Computed values

CaGe3S4 (space group Pm) by DFT (LDA) => calculated largest eigenvalue gap in the neighborhood of the Fermi level 0.686 eV, calculated electronic gap between occupied and empty levels 0.686 eV
Ga3Al3As4Sb2 (space group P3m1), substitutional Pb on the Al site (site 3 of 3), substituted fraction x = 1/12 by DFT-HSE06 => calculated largest eigenvalue gap in the neighborhood of the Fermi level 0.360 eV, calculated electronic gap between occupied and empty levels 0.000 eV
scheelite-type strontium molybdate(VI), substitutional Sn on the Mo site, substituted fraction x = 1/4 by HLE17 => calculated largest eigenvalue gap in the neighborhood of the Fermi level 1.842 eV, calculated electronic gap between occupied and empty levels 1.152 eV
stannite CZGeS, substitutional Sc on the Cu site, substituted fraction x = 1/8 by BLYP => calculated largest eigenvalue gap in the neighborhood of the Fermi level 0.251 eV, calculated electronic gap between occupied and empty levels 0.000 eV [observed: undoped Cu2ZnGeS4 (stannite, I-42m): band gap = 2.25 eV (300 K, direct)]
potassium calcium trichloride (space group Cmcm), substitutional Bi on the Ca site, substituted fraction x = 1/6 by GW (G0W0@r2SCAN) (remark: doubtful) => calculated largest eigenvalue gap in the neighborhood of the Fermi level 3.040 eV
KZnSb (space group P-6m2), neutral K vacancy, calculated in a cell of 24 atoms by DFT-r2SCAN => calculated largest eigenvalue gap in the neighborhood of the Fermi level 0.946 eV, calculated electronic gap between occupied and empty levels 0.000 eV
calcium metavanadate (space group C2/m), substitutional In on the vanadium site, substituted fraction x = 1/6 by DFT-HSE06 (remark: doubtful) => calculated largest eigenvalue gap in the neighborhood of the Fermi level 1.907 eV
KVS2O8 (space group R-3), neutral interstitial S, calculated in a cell of 36 atoms by DFT-PBEsol (remark: doubtful) => calculated largest eigenvalue gap in the neighborhood of the Fermi level 1.500 eV